First-principles data

crystal & space group & case & method & remark & result \\
\hline
amorphous InGaZnO4 of low density (5.53 g/cm³) & - & O atom (bonded to 1 In, 1 Ga and 1 Zn; 3.48 Å from the defect) at two interstitial H from a split H2 (charge 0; as one H on metal and a hydroxyl; the metals nearest to either H are Zn at 1.7 Å, Zn at 1.7 Å, Zn at 2.3 Å, Ga at 2.4 Å and Ga at 2.6 Å) & HSE06 on r2SCAN geometries & such values missed their lab check; a learned potential made the glass & oxygen-17 quadrupolar coupling C_Q 5.80 MHz \\
amorphous gallium-zinc oxide (1:2 Ga:Zn) & - & Ga atom (with a share of the trapped electrons; neighbours O at 1.89, 1.93 and 1.94 Å; nearest metal Zn at 2.47 Å; 1.49 Å from the defect) at an O vacancy (charge 0; the missing O was bonded to 1 Ga and 2 Zn; nearest metals Ga at 1.5 Å, Zn at 1.5 Å, Zn at 2.1 Å, Ga at 3.2 Å and Zn at 3.4 Å) & DFT-r2SCAN & not checked against measurements; a learned potential made the glass; with the core hole its sign may differ & initial-state Ga 1s core-level binding energy shift relative to the Ga average in the defect-free film 0.42 eV; initial-state chemical shift of the Ga 1s XPS binding energy from the same atom's defect-free value 0.28 eV \\
bare InAs(110) & - & band of the In-N stretch of N bonded to two C and In (mixed with the skeletal bend at N bonded to two C and In; one mode per cell) at the reacting site after the step SiMe3(NMe2) → SiMe3* + NMe2*, 1.6 nm² cell & rev-vdW-DF2 & the product may have lower forms & harmonic frequency 480 cm-1 \\
Mo3Si & Pm-3n & B trapped at a vacancy of Si, B next to 12 Mo & DFT-r2SCAN & rough, from a coarse k-mesh & trace of the relaxation volume tensor -5.1 Å^3 \\